Computed values

r2SCAN meta-GGA gives SrCaPdO3 in Imm2 a mean Bader charge (Sr) of 1.55 e, a mean Bader charge (Ca) of 1.57 e, a mean Bader charge (Pd) of 0.72 e and a mean Bader charge (O) of -1.28 e.

r2SCAN meta-GGA gives Ba4AgZr3O12 in Im-3m an interband ε2 (0.5 eV) of 12, an interband ε2 (0.75 eV) of 5.4, an interband ε2 (1 eV) of 0.44, an interband ε2 (1.25 eV) of 0.48, an interband ε2 (1.5 eV) of 1.6 and an interband ε2 (2 eV) of 2.3.